Calculated properties

rhombohedral RbNa$_2$ScI$_6$ (space group #146)
functional: r2SCAN+rVV10
heat of formation: -1.5 eV atom⁻¹

hexagonal Sc$_4$GaN$_2$S (space group #187)
functional: r2SCAN meta-GGA
interband ε$_2$ at 0.5 eV: 16
interband ε$_2$ at 0.75 eV: 16
interband ε$_2$ at 1 eV: 14
interband ε$_2$ at 1.25 eV: 20
interband ε$_2$ at 1.5 eV: 10
interband ε$_2$ at 2 eV: 9.3

NaBaPt2Pb4 (space group Amm2)
functional: r2SCAN meta-GGA
CIELAB lightness L*: 76
a* value: -2
CIELAB yellow-blue coordinate b*: 2
C*$_{ab}$: 2

orthorhombic Mg$_5$Pd$_2$Zn (space group #55)
functional: r2SCAN meta-GGA
zz component of the Zn electric-field-gradient tensor in its principal axis system: -1.39 ×10²¹ V/m²
Zn quadrupolar asymmetry parameter η$_Q$: 0.90
modulus of the zinc nuclear quadrupole coupling e²Qq/h: 4.10 MHz
position of the highest-frequency peak in the zinc NQR spectrum: 1.10 MHz